First-principles data

With optB88-vdW//rev-vdW-DF2, we obtain for the loss of one F atom from adsorbed BF₃ to the Mo(321) surface, leaving BF₂* and F* (remark: the same calculation in rev-vdW-DF2 missed its lab check) an activation barrier from the adsorbed reactant of 0.21 eV and an energy of the transition state relative to the gas-phase reactant of -0.57 eV.

Calculations on the elementary step cyclo[C(C(C)(CH₂))CHCHCCHCH]* -> cyclo[C(C(C)(CH))CHCHCCHCH]* + H* on the Ru(101̄1) surface with RPBE//rev-vdW-DF2 yield an activation barrier from the adsorbed reactant of 0.85 eV.